With r2SCAN shifted to the HSE06 gap, we obtain for Ba5Ru2O11 [C2/c] a RI at 589 nm (vibration direction 21° from b) of 2.26, a refractive index n at 21° from [100] (λ = 589 nm) of 2.29 and a refractive index n for 589 nm light polarised at 5° to the c axis of 2.38.
Calculations on ReTlLiBr6 [P-31c] with r2SCAN+rVV10 shifted to the HSE06 gap yield a refractive index perpendicular to the c axis at 589 nm of 2.26 and a c-axis refractive index at 589 nm of 2.31.
With r2SCAN+rVV10 shifted to the HSE06 gap, we obtain for C5H6N3Br [P-1] a refractive index n at 29° from [100] (λ = 589 nm) of 1.54, a refractive index n for 589 nm light polarised at 40° to the c axis of 1.83 and a RI at 589 nm (vibration direction 17° from b) of 2.08.
Calculations on Cs2SnO12H6 [P-3] with r2SCAN+rVV10 shifted to the HSE06 gap yield a refractive index perpendicular to the c axis at 589 nm of 1.68 and a c-axis refractive index at 589 nm of 1.66.
With r2SCAN shifted to the HSE06 gap, we obtain for LiAcTh2N4 [Cmcm] an index of refraction along a at a wavelength of 589 nm of 3.04, a refractive index along the b axis at 589 nm of 2.89 and a c-axis refractive index at 589 nm of 2.68.
With r2SCAN+rVV10 shifted to the HSE06 gap, we obtain for PbH4Se [Cmcm] an index of refraction along a at a wavelength of 589 nm of 3.46, a refractive index along the b axis at 589 nm of 2.30 and a c-axis refractive index at 589 nm of 2.57.
With r2SCAN shifted to the HSE06 gap, we obtain for Zn2TbGdAs2O2 [P4mm] a refractive index perpendicular to the c axis at 589 nm of 3.51 and a c-axis refractive index at 589 nm of 3.18.
With r2SCAN shifted to the HSE06 gap, we obtain for Pb13O10Br6 [C2/c] a refractive index along the b axis at 589 nm of 2.33, a refractive index n at 48° from [100] (λ = 589 nm) of 2.34 and a refractive index n for 589 nm light polarised at 40° to the c axis of 2.37.
Calculations on CsHI [Immm] with r2SCAN shifted to the HSE06 gap with spin–orbit coupling yield an index of refraction along a at a wavelength of 589 nm of 1.70, a refractive index along the b axis at 589 nm of 1.72 and a c-axis refractive index at 589 nm of 1.68.
Calculations on CdCl2-type nickel chloride with r2SCAN+U+rVV10 shifted to the HSE06 gap yield a refractive index perpendicular to the c axis at 589 nm of 1.99 and a c-axis refractive index at 589 nm of 1.91.
With r2SCAN+rVV10 shifted to the HSE06 gap, we obtain for MnAg2P2S6 [C2/c] an index of refraction at 589 nm for light polarized perpendicular to the ab-plane of 2.35, an index of refraction along a at a wavelength of 589 nm of 2.72 and a refractive index along the b axis at 589 nm of 2.73.
With r2SCAN shifted to the HSE06 gap, we obtain for NbGa11La6O28 [C2] a refractive index along a* (λ = 589 nm) of 1.94, a refractive index along the b axis at 589 nm of 1.94 and a c-axis refractive index at 589 nm of 1.97.
Calculations on VLi2PN4 [I-4] with r2SCAN shifted to the HSE06 gap yield a refractive index perpendicular to the c axis at 589 nm of 2.50 and a c-axis refractive index at 589 nm of 2.58.
Calculations on BeZnSe2 [Cm] with r2SCAN shifted to the HSE06 gap yield a refractive index along the b axis at 589 nm of 2.48, a refractive index n at 31° from [100] (λ = 589 nm) of 2.51 and a refractive index n for 589 nm light polarised at 58° to the c axis of 2.53.
Calculations on Pa2LiRb3Te6 [C2/m] with r2SCAN+rVV10 shifted to the HSE06 gap yield an index of refraction at 589 nm for light polarized perpendicular to the ab-plane of 2.29, a refractive index along the b axis at 589 nm of 2.46 and an index of refraction along a at a wavelength of 589 nm of 2.46.
With r2SCAN shifted to the HSE06 gap, we obtain for GdTa7O19 [P-6c2] a refractive index perpendicular to the c axis at 589 nm of 2.19 and a c-axis refractive index at 589 nm of 2.26.